{"compound": "H₃O⁺-assisted Si–O scission of Si(NH₂)(OH)₂-OSiH₃ (SiON cluster model) by H₃PO₄ in water", "system": "explicit solvation by 3 extra waters, 1 molar etchant in preassociated form, associative channel", "method": "ωB97M-V/C-PCM//B3LYP-D4", "remark": "this method missed its lab check", "Gibbs energy of the third reaction intermediate (adduct) minus the summed Gibbs energies of the individual reactants at 25 °C [kJ/mol]": -3.7, "free-energy change at 25 °C on going from the separated reactants to the fourth transition state (in which Si–O breaks and H is transferred) [kJ/mol]": 24.9, "relative Gibbs energy of intermediate 4 (adduct, 25 °C, separated reactants taken as zero) [kJ/mol]": -29.9, "TS5 Gibbs free energy w.r.t. reactants at infinite separation (H transfer, 25 °C) [kJ/mol]": 7.5, "ΔG of the fifth intermediate (adduct) vs. separated reactants at 25 °C [kJ/mol]": 2.8, "relative free energy of TS6 (Si-O scission, 25 °C, isolated reactants = 0) [kJ/mol]": 6.0}
{"compound": "H₃O⁺-assisted Si–O scission of Si(NH₂)₃-OSiH₃ (SiON cluster model) by H₃PO₄ in water", "system": "explicit solvation by 3 extra waters, 1 molar etchant in preassociated form, associative channel", "method": "r2SCAN-D4/SMD//B3LYP-D4", "remark": "this method missed its lab check", "Gibbs energy of the third reaction intermediate (adduct) minus the summed Gibbs energies of the individual reactants at 25 °C [kJ/mol]": -140.7, "free-energy change at 25 °C on going from the separated reactants to the fourth transition state (in which Si–O breaks and H is transferred) [kJ/mol]": -69.1, "Gibbs free energy of the product complex relative to the separated reactants at 25 °C [kJ/mol]": -90.7}
{"compound": "reaction in water of the H₂F₃⁻ anion with the silicon nitride model compound Si(NH₂)F₂-NHSiH₃ to break the Si–N bond", "system": "explicit solvation by 3 further H2O, 1 mol dm⁻³ etchant, by an associative mechanism", "method": "ωB97M-V/SMD//B3LYP-D4", "remark": "this method missed its lab check", "Gibbs energy of the third reaction intermediate (adduct) minus the summed Gibbs energies of the individual reactants at 25 °C [kJ/mol]": -37.5, "ΔG(TS4) vs. separated reactants (3 H transfers, 25 °C) [kJ/mol]": -17.4, "relative Gibbs energy of intermediate 4 (adduct, 25 °C, separated reactants taken as zero) [kJ/mol]": -78.3, "G(TS5, Si–N cleavage) − G(separated reactants) at 25 °C [kJ/mol]": -53.9, "Gibbs free energy of the product complex relative to the separated reactants at 25 °C [kJ/mol]": -102.8}
{"compound": "reaction in water of the H₂PO₄⁻ anion with the silicon nitride model compound Si(NH₂)₂F-N(SiH₃)₂ to break the Si–N bond", "system": "explicit solvation by 3 further H2O, 1 mol dm⁻³ etchant, by an associative mechanism", "method": "ωB97M-V/SMD//B3LYP-D4", "remark": "this method missed its lab check", "Gibbs energy of the third reaction intermediate (adduct) minus the summed Gibbs energies of the individual reactants at 25 °C [kJ/mol]": -61.8, "relative Gibbs energy of intermediate 4 (adduct, 25 °C, separated reactants taken as zero) [kJ/mol]": -26.3, "G(TS5, Si–N cleavage) − G(separated reactants) at 25 °C [kJ/mol]": -11.1, "Gibbs free energy of the product complex relative to the separated reactants at 25 °C [kJ/mol]": -52.5}